{"compound": "tetragonal Rh2ZnGe", "space_group": "P4/mmm, tetragonal", "system": "substitutional iridium on the rhodium site (Ir_Rh), 1 in every 16 substituted", "method": "PET-OMat-S (machine-learned potential)", "substitution energy E_sub [eV]": 0.58}
{"compound": "tetragonal Fr2LuAgBr6", "space_group": "I4/mmm, tetragonal", "system": "substitutional iodine on the bromine site (I_Br), 1 in every 18 substituted", "method": "HSE06", "remark": "doubtful: it includes the strain energy of another functional's geometry", "substitution energy E_sub [eV]": 0.59}
{"compound": "orthorhombic Ta2NbWSe8", "space_group": "Pmm2, orthorhombic", "system": "substitutional bismuth on the selenium site (Bi_Se) (next to 1 Ta and 2 W), 1 in every 16 substituted", "method": "vdW-DF-cx", "remark": "doubtful: it includes the strain energy of another functional's geometry", "substitution energy E_sub [eV]": 1.91}
{"compound": "hexagonal magnesium boron nitride", "space_group": "P6_3/mmc, hexagonal", "system": "substitutional palladium on the boron site (Pd_B), 1 in every 8 substituted", "method": "mBEEF", "substitution energy E_sub [eV]": 5.72}
{"compound": "orthorhombic GdLa3O", "space_group": "Cmmm, orthorhombic", "system": "substitutional lutetium on the gadolinium site (Lu_Gd), 1 in every 6 substituted", "method": "PBEsol", "substitution energy E_sub [eV]": 0.03}
{"compound": "monoclinic Zr6N5", "space_group": "C2/m, monoclinic", "system": "substitutional carbon on the nitrogen site (C_N) (site 1 of 3), 1 in every 15 substituted", "method": "PBEsol", "substitution energy E_sub [eV]": 1.54}
{"compound": "monoclinic BaAl4O7", "space_group": "C2/c, monoclinic", "system": "substitutional silicon on the aluminum site (Si_Al) (site 2 of 2), 1 in every 8 substituted", "method": "PBEsol", "substitution energy E_sub [eV]": 2.73}
{"compound": "cubic MoPtNi4", "space_group": "F-43m, cubic", "system": "substitutional zinc on the nickel site (Zn_Ni), 1 in every 16 substituted", "method": "PBEsol", "substitution energy E_sub [eV]": 0.02}